Simulation summary

According to SevenNet-l3i5 (machine-learned potential), a (11-20)-oriented surface of GaBNSb (No. 160) (t_film = 5.2 Å) has a surface energy of 0.23 J/m².

According to RPBE, a (110)-oriented surface of bcc Fe (No. 229) (t_film = 11.9 Å) (remark: doubtful: it includes the strain energy of another functional's geometry) has a surface energy of 2.18 J/m². In the lab, Fe (δ, Im-3m) shows a mean surface energy of 2.08 J/m² (at the melting point).

At the Stillinger-Weber (force field) level, a (10-10)-oriented surface of cinnabar CdTe (No. 152) (t_film = 5.2 Å) shows a surface energy of 0.60 J/m².

At the DFT (PBEsol) level, a (100)-oriented surface of WTaO₄ (No. 65) (t_film = 10.5 Å) shows a surface energy of 1.59 J/m².

According to DFT (PBE), a (11-20)-oriented surface of Al₅In₂ (No. 166) (t_film = 4.6 Å) has a surface energy of 0.60 J/m².

According to DFT (r2SCAN), a (010)-oriented surface of ordered In₀.₅Ga₀.₅N (No. 8) (t_film = 5.1 Å) (remark: doubtful: it includes the strain energy of another functional's geometry) has a surface energy of 1.65 J/m².

According to DFT (PBEsol), the (11-20) surface of WTiC2 (P-6m2) (5.4 Å film) has a surface energy of 2.42 J/m².

According to DFT (r2SCAN), a (110)-oriented surface of ordered Mg₀.₅Cd₀.₅Se (No. 122) (t_film = 17.0 Å) (remark: doubtful: it includes the strain energy of another functional's geometry) has a surface energy of 0.46 J/m².

According to PET-OMAD-S (machine-learned potential), a (001)-oriented surface of sanmartinite (WZnO₄) (t_film = 4.9 Å) has a surface energy of 0.69 J/m².

According to DFT (LDA), a (110)-oriented surface of NiPtGeSi (No. 99) (t_film = 9.4 Å) (remark: doubtful: it includes the strain energy of another functional's geometry) has a surface energy of 1.11 J/m².

At the DFT (r2SCAN) level, the (010) surface of RuNiGe2 (Pmc21) (12.3 Å film) (remark: doubtful: it includes the strain energy of another functional's geometry) shows a surface energy of 2.61 J/m².

At the DFT (PBE) level, the (001) surface of SnC (Pnnm) (5.3 Å film) (remark: doubtful: it includes the strain energy of another functional's geometry) shows a surface energy of 0.58 J/m².

According to DFT (PBEsol), a (010)-oriented surface of ZnBe₃STeSe₂ (No. 8) (t_film = 3.8 Å) (remark: doubtful: it includes the strain energy of another functional's geometry) has a surface energy of 0.72 J/m².

At the DFT (PBEsol) level, a (11-20)-oriented surface of MoNbB₄ (No. 191) (t_film = 7.7 Å) shows a surface energy of 2.72 J/m².

At the DFT (PBEsol) level, a (11-20)-oriented surface of VMnC₂ (No. 187) (t_film = 4.0 Å) (remark: doubtful) shows a surface energy of 3.45 J/m².

According to DFT (PBEsol), a (100)-oriented surface of Ni₄MoV (No. 12) (t_film = 4.2 Å) (remark: doubtful: it includes the strain energy of another functional's geometry) has a surface energy of 2.51 J/m².

At the PET-OMat-S (machine-learned potential) level, a (010)-oriented surface of ordered Sc₀.₇₅In₀.₂₅N (No. 12) (t_film = 8.1 Å) shows a surface energy of 2.30 J/m².

According to DFT (PBEsol), the (110) surface of rock-salt MgSe (Fm-3m) (7.8 Å film) has a surface energy of 0.76 J/m².

At the DFT (PBEsol) level, a (001)-oriented surface of Ni (t_film = 7.0 Å) (remark: doubtful: it includes the strain energy of another functional's geometry) shows a surface energy of 2.64 J/m². Measurements on Ni (Fm-3m) find a mean surface energy of 1.81 J/m² (at the melting point).

According to DFT (PBEsol), a (11-20)-oriented surface of SnMgN₂ (No. 160) (t_film = 5.1 Å) has a surface energy of 1.50 J/m².

According to DFT (LDA), the (10-10) surface of TaN (P-62m) (11.9 Å film) has a surface energy of 3.17 J/m².

At the DFT (r2SCAN) level, a (110)-oriented surface of zinc blende GaN (No. 216) (t_film = 9.7 Å) (remark: doubtful: it includes the strain energy of another functional's geometry) shows a surface energy of 1.97 J/m².

At the DFT (LDA) level, a (100)-oriented surface of SnHfO₄ (No. 65) (t_film = 13.4 Å) shows a surface energy of 1.23 J/m².

According to DFT (LDA), a (11-20)-oriented surface of ordered Mg₀.₅Zn₀.₅Te (No. 156) (t_film = 8.8 Å) (remark: doubtful: it includes the strain energy of another functional's geometry) has a surface energy of 0.36 J/m².

According to PBE+D3, a (100)-oriented surface of CaCO (No. 107) (t_film = 3.6 Å) (remark: doubtful: it includes the strain energy of another functional's geometry) has a surface energy of 0.62 J/m².

According to DFT (r2SCAN), a (110)-oriented surface of chalcopyrite InAgSe₂ (t_film = 6.4 Å) has a surface energy of 0.35 J/m².

At the DFT (PBE) level, a (100)-oriented surface of ordered Ga₀.₂Al₀.₈N (No. 12) (t_film = 8.4 Å) shows a surface energy of 3.83 J/m².

According to PET-OMat-S (machine-learned potential), the (100) surface of K2HgO2 (I4/mmm) (3.9 Å film) has a surface energy of 0.24 J/m².

At the DFT (LDA) level, a (100)-oriented surface of Ni₂Fe₃ (No. 12) (t_film = 11.3 Å) (remark: doubtful: it includes the strain energy of another functional's geometry) shows a surface energy of 2.70 J/m².

At the CHGNet 0.3.0 (machine-learned potential) level, a (010)-oriented surface of ordered Sn₀.₅Si₀.₅O₂ (No. 65) (t_film = 6.4 Å) shows a surface energy of 0.86 J/m².

At the DFT (PBEsol) level, a (100)-oriented surface of Hf₄N₃ (No. 139) (t_film = 6.7 Å) shows a surface energy of 1.81 J/m².

According to MACE-MPA-0 (machine-learned potential), the (100) surface of CeRh2P2 (P4/nmm) (6.2 Å film) has a surface energy of 1.08 J/m².